First-principles data

We ran PBE on a slab cut parallel to the (0001) plane of Ti (≈14 Å thick, Ti → Co substitution at the outermost Ti sites) and found that its WF is 4.1 eV.

When the (11-20) facet of NbTi3N4 (R-3m, No. 166) (d_slab = 6.0 Å) is calculated with LDA, the WF is 3.6 eV.

When the (001) facet of Ru2Ti (I4_1/amd, No. 141) (d_slab = 17.6 Å) is calculated with PBEsol, the WF is 4.7 eV.

When the (11-20) facet of V2CO (R-3m, No. 166) (d_slab = 8.7 Å) is calculated with LDA, the WF is 4.3 eV.

We ran PBEsol on the (100) facet of MgLi2 (Cmcm, No. 63) (d_slab = 9.8 Å) and found that its WF is 3.5 eV.

When the (11-20) facet of L11 CuNi (d_slab = 6.2 Å) is calculated with PBEsol, the WF is 4.7 eV.

When the (11-20) facet of Zr2Hf2N3 (R3m, No. 160) (d_slab = 4.8 Å) is calculated with r²SCAN, the WF is 3.3 eV.

We ran PBEsol on the (001) facet of W2V (Fmmm, No. 69) (d_slab = 13.0 Å) and found that its WF is 4.9 eV.